Within r2SCAN meta-GGA, a (111)-oriented surface of Ir6Al2B [Fm-3m] (13.6 Å thin film) is found to have an average DOS within approximately ±0.2 eV of the Fermi level of 0.598 states/eV per atom.

A (010)-oriented surface of Ca3Pt4Si2 [C2/m] (4.2 Å thin film) was studied in r2SCAN meta-GGA, where its mean nearest-neighbor separation equals 2.477 angstrom, its extent of the slab's atomic coordinates along the surface normal equals 2.657 angstrom and its smallest interatomic separation equals 2.300 angstrom.

A (010)-oriented surface of LaYIrGa [Amm2] (10.4 Å thin film) was studied in DFT (PBEsol), where its average DOS within approximately ±0.2 eV of the Fermi level equals 0.828 states/eV per atom.

Within DFT (PBEsol), a (010)-oriented surface of Pb3SnS4 [P21/m] (6.2 Å thin film) is found to have a surface energy per unit area of 0.5 J/m².

Au2Ag8In [C2/m] was studied in AM05, where its average DOS within approximately ±0.4 eV of the Fermi level equals 0.266 states/eV per atom.

The neutral point defect O_i in RuRh7 [Fm-3m] (32-atom supercell, Rh-rich conditions) was studied in BLYP (remark: doubtful: it includes the strain energy of another functional's geometry), where its energy of formation equals 2.1 eV.

Within MACE-MPA-0 (machine-learned potential), a neutral As-on-P antisite in Rb2AsP2 [Fmmm] (50-atom cell, from the pure elements) is found to have an energy of formation of 0.1 eV.

Within DFT-LDA, the neutral point defect V_F (5-fold site) in Cs2InF5 [P4/mmm] (32 atoms/cell) is found to have a total magnetic moment per cell of 1 μ_B and a max. atomic spin moment m_s of 0.213 μ_B.

Within DFT (PBEsol), the neutral point defect H_i in Mo12Ir2PtAl [Pmm2] (32-atom cell, chemical potentials of the pure elements) is found to have an energy of formation of 0.2 eV.

Ni6AgBi [P4/mmm] was studied in r2SCAN meta-GGA (remark: doubtful), where its net magnetization equals 0.3 μB per atom.

Within r2SCAN meta-GGA, the neutral point defect v_K in K2VFCl4 [P4/mmm] (32 atoms/cell) is found to have an average DOS within approximately ±0.4 eV of the Fermi level of 0.258 states/eV per atom, a degree of spin polarisation around E_F of 100 %, a total magnetic moment per cell of 7 μ_B and a max. atomic spin moment m_s of 1.450 μ_B.

Within r2SCAN+SOC, the point defect Au_Ir in Mg2Ir2Si [C2/m] (1/12 substitution) (remark: doubtful: it includes the strain energy of another functional's geometry) is found to have an energy of substitution of 1.3 eV.

A (010)-oriented surface of InPd4Sb3 [Imm2] (11.2 Å thin film) was studied in MS-B86bl (remark: doubtful: the cells may differ in a second way, such as a distortion that only some of them made, so their differences needn't come from the stated change), where its work function φ equals 4.8 eV.

The point defect Ca_Sr in orthorhombic SrSnO3 [Pnma] (1/8 substitution) was studied in r2SCAN meta-GGA, where its energy of substitution equals 0.1 eV.

Ca2Ag3AuGe2S4Se4 [P2] was studied in TM, where its directionally averaged hole effective mass (harmonic mean) equals 0.551 mₑ.

A (010)-oriented surface of La2YScO6 [P21/c] (5.9 Å thin film) was studied in r2SCAN meta-GGA, where its electron affinity equals 1.9 eV.